[MACE-MPA-0 (machine-learned potential)] RuCoNiAl3 (P4mm), +1% biaxial strain in the (110) plane (remark: without LO-TO splitting): highest zone-center phonon frequency = 327 cm-1
[DFT (r2SCAN)] In3GaP3Sb (Pmm2, orthorhombic) (remark: without LO-TO splitting): highest zone-center phonon frequency = 334 cm-1
[EAM (force field)] Ta7Mo (P4/mmm, tetragonal) (remark: without LO-TO splitting): highest zone-center phonon frequency = 188 cm-1
[DFT (r2SCAN)] TiAuGa2 (P4/mmm, tetragonal), lattice fixed to that of TiAuAl2 (remark: without LO-TO splitting): highest zone-center phonon frequency = 255 cm-1
[DFT (r2SCAN)] W2VMo (Fm-3m), on the lattice of Nb2VMo (remark: without LO-TO splitting): highest zone-center phonon frequency = 262 cm-1
[DFT (r2SCAN)] Sc4PAs3 (Cmmm), -3% uniaxial strain along [010] (remark: without LO-TO splitting): highest zone-center phonon frequency = 337 cm-1
[DFT (r2SCAN)] CuAgGaBO4 (I-4) (remark: without LO-TO splitting): highest zone-center phonon frequency = 863 cm-1
[DFT (LDA)] CdSbP (C2, monoclinic) (remark: without LO-TO splitting): highest zone-center phonon frequency = 423 cm-1
[DFT (PBEsol)] NdIrSi3 (I4mm) (remark: without LO-TO splitting): highest zone-center phonon frequency = 401 cm-1
[PET-OMat-S (machine-learned potential)] BaCdSn (Imm2) (remark: without LO-TO splitting): highest zone-center phonon frequency = 116 cm-1
[DFT (r2SCAN)] Cu2CdGeTe4 (I-42m), at 1.5 GPa (remark: without LO-TO splitting): highest zone-center phonon frequency = 231 cm-1
[DFT (PBEsol)] NbPdGe (P63/mmc) (remark: without LO-TO splitting): highest zone-center phonon frequency = 249 cm-1
[PET-MAD-S 1.6+D3(BJ) (machine-learned potential)] CdSiBr6 (R-3, rhombohedral) (remark: without LO-TO splitting): highest zone-center phonon frequency = 302 cm-1
[DFT (r2SCAN)] CaCdAsH (P63mc, hexagonal) (remark: without LO-TO splitting): highest zone-center phonon frequency = 1359 cm-1
[r²SCAN+D3(BJ)] TiPt2S2Se4 (C2/m, monoclinic) (remark: without LO-TO splitting): highest zone-center phonon frequency = 318 cm-1
[DFT (r2SCAN)] CdBe7S5Se3 (P3m1), +1.5% biaxial strain in the (0001) plane (remark: without LO-TO splitting): highest zone-center phonon frequency = 632 cm-1